Computed values

1. LaPd5P (P4/mmm), Ca substituting for La, 1 in 4: vdW-DF (remark: doubtful: it includes the strain energy of another functional's geometry) substitution energy 0.1 eV
2. PtAuGa2 (Pmc21), (010) surface, 12.7 Å film: r2SCAN density of states within about 0.2 eV of the Fermi level 0.237 states/eV per atom
3. Nb2YB6 (P6/mmm, No. 191), (10-10) surface, 18.8 Å thick film: PBEsol surface energy 3.9 J/m2
4. ZnCd2SeTe2 (Cmc2_1, No. 36), (010) surface, 11.4 Å thick film: HSE06 calculated band gap 2.1 eV
5. Sn5Cu4Au2Pd (P3m1, No. 156), point defect Pd_Cu^{0} (site 3 of 4), 36-atom simulation cell, with respect to the elemental phases: PBEsol formation energy -0.4 eV
6. Ti6CuTe2 (P-62m): SevenNet-0 (machine-learned potential) shear modulus (Hill average) 33.70 GPa, Young's modulus (Hill average) 92.22 GPa, elastic constant C11 157.7 GPa, elastic constant C12 100.8 GPa, elastic constant C13 95.45 GPa, elastic constant C33 152.4 GPa
7. Co2Rh2Mo3Ta (Fmm2, No. 42): PBEsol density of states within about 0.4 eV of the Fermi level 0.822 states/eV per atom, shear modulus (Hill average) 110.6 GPa, Young's modulus (Hill average) 292.8 GPa, highest zone-centre vibration of the computed cell 262.6 cm⁻¹, energy of mixing from Mo2RhCo and Ta2RhCo in the Pmmm structure -6.648 meV/atom, Poisson's ratio (Hill average) 0.324
8. NbTaHf2Ge2 (Immm, No. 71), (100) surface, 5.7 Å thick film: r2SCAN work function 4.1 eV
9. GaKPo2 (I4/mcm, No. 140), (101) surface, 11.0 Å thick film: r2SCAN surface energy 0.3 J/m2
10. GaFeMn (I4mm, No. 107), (110) surface, 5.5 Å thick film: HSE06 (remark: doubtful: it includes the strain energy of another functional's geometry) surface energy 0.5 J/m2
11. CdSbO2Cl (P21/m), (010) surface, 12.0 Å film: LDA calculated smallest direct gap 2.373 eV
12. Zr4HfC4 (I4/m, No. 87), (100) surface, 11.1 Å thick film: PET-MAD-S 1.6 (machine-learned potential) surface energy 2.4 J/m2
13. VNbLi2Se4 (P-6m2, No. 187), (11-20) surface, 5.1 Å thick film: r2SCAN (remark: doubtful: it includes the strain energy of another functional's geometry) surface energy 0.9 J/m2
14. Ir3Co4 (R3m), (11-20) surface, 5.2 Å film: r2SCAN magnetic moment 1.3 μB/atom
15. Li2SeI6 (R-3, No. 148), nanosheet, 1-layer slab: r²SCAN+D3(BJ) formation energy -0.8 eV/atom
16. RhMoZr6 (I4/mmm, No. 139), (100) surface, 4.6 Å thick film: HSE06 calculated band gap 0.0 eV
17. V4Ni3CuO14 (P1, No. 1): HSE06 (remark: doubtful: it includes the strain energy of another functional's geometry) energy of mixing from Cu2V2O7 and Ni2V2O7 in the C2/c structure 1.074 meV/atom
18. MnLuO3 (Pnma, No. 62), point defect Pb_Mn, doped with 12.5% lead: r2SCAN lattice constant a 5.828 Å, lattice constant b 7.432 Å, lattice constant c 5.253 Å, mean distance from the doped site to its 6 nearest neighbours 2.352 Å, change in volume per atom 3.940 %
19. Al4GaAg3Ba2 (C222, No. 21), point defect La_Ba, 1 out of 6: PET-OMat-S (machine-learned potential) substitution energy -0.8 eV
20. GaAl2Te3 (C2/m, No. 12): PET-OMat-S (machine-learned potential) shear modulus (Hill average) 24.84 GPa, Young's modulus (Hill average) 63.07 GPa, highest zone-centre vibration of the computed cell 268.1 cm⁻¹, Poisson's ratio (Hill average) 0.270, longitudinal speed of sound in a polycrystal 3.799 km/s, transverse speed of sound in a polycrystal 2.134 km/s
21. HfTi2Si2 (P4/mbm), neutral Ti vacancy, 30-atom cell: r²SCAN+SOC density of states within about 0.4 eV of the Fermi level 0.689 states/eV per atom
22. GaY5Ge3 (Cm, No. 8): MACE-MPA-0 (machine-learned potential) bulk modulus 66 GPa
23. SrSeO3 (Pnma, No. 62), point defect S_Se, 1 out of 8: WC (remark: doubtful: it includes the strain energy of another functional's geometry) substitution energy -2.3 eV
24. L12 Pt3Sn (Pm-3m), W substituting for Sn, 1 in 8: PET-OMAD-S (machine-learned potential) substitution energy 0.8 eV
25. AgAu9Mg2 (P4/mmm, No. 123), point defect Vac_Ag^{0}, cell size N_atoms = 48: LDA density of states within about 0.4 eV of the Fermi level 0.292 states/eV per atom
26. Rh5W (Amm2, No. 38), (010) surface, 5.4 Å thick film: PET-MAD-S 1.6 (machine-learned potential) surface energy 2.9 J/m2
27. SnGe (P2_1, No. 4), point defect Vac_Ge^{0} (site 1 of 3), cell size N_atoms = 24: MS-B86bl calculated gap between filled and empty levels 0.000 eV
28. MnTa3 (P4/mmm, No. 123): MACE-MPA-0 (machine-learned potential) volume 16 Å³/atom
29. VZrO4 (C2/m, No. 12), point defect Va_O^{0} (site 1 of 4), 36-atom simulation cell, with respect to the elemental phases: PBEsol formation energy 5.7 eV
30. Ni3MgLi2H9 (P-3m1, No. 164): r2SCAN density 3.614 g/cm³, mean distance to the nearest neighbour 1.744 Å, lattice constant a 4.593 Å, lattice constant c 5.616 Å, mean distance from Li to its 12 nearest neighbours 2.296 Å, mean distance from Mg to its 12 nearest neighbours 2.297 Å
31. GaZn7Ag3Sr3 (P1, No. 1), closely spaced dopants: HSE12s (remark: doubtful: it includes the strain energy of another functional's geometry) interaction energy of the pair (negative for attraction) 0.029 eV
32. GaCuV2 (P2_1/m, No. 11), (010) surface, 9.4 Å thick film: HISS work function 3.8 eV